Task: estimate the optB88-vdW result for RbTaSI4 (C2).
Answer: electron effective mass 0.90 m_e

Q: What does DFT-r2SCAN give for Pb4CdSe2Te3 (R3m)?
A: The theoretical band gap is 0.8 eV.

Q: What does r2SCAN+D3(BJ) give for Zr2SnAsTe2 (P-4m2)?
A: The density of states within about 0.2 eV of the Fermi level is 0.346 states/eV per atom.

Task: estimate the DFT-PBEsol result for BaSrAuZn (R3m).
Answer: formation energy -0.4 eV/atom

Task: estimate the GW (G₀W₀@HSE06) result for the gold aluminum sulfide AuAlS2 (C2/c, monoclinic) (+0.75% biaxial strain in the (001) plane).
Answer: theoretical band gap 1.6 eV

Task: estimate the PET-OMAD-S (machine-learned potential) result for Sr2AgAu3Al6 (P-6m2).
Answer: shear modulus (Hill average) 43.57 GPa, Young's modulus (Hill average) 110.8 GPa, highest zone-centre vibration of the computed cell 361.0 cm⁻¹, energy of mixing from SrAg2Al3 and SrAu2Al3 in the P6/mmm structure -1.327 meV/atom, Poisson's ratio (Hill average) 0.271 and longitudinal speed of sound in a polycrystal 4.344 km/s

Q: What does BLYP+D3 give for rock-salt CaO (Fm-3m) (+2% biaxial strain in the (110) plane)?
A: The lowest optical phonon at the zone centre (negative if imaginary) is 236.4 cm⁻¹.

Q: What does MACE-MPA-0 (machine-learned potential) give for the calcium cadmium tin nitride Ca2CdSnN (P4/mmm, tetragonal)?
A: The formation energy is -0.5 eV/atom.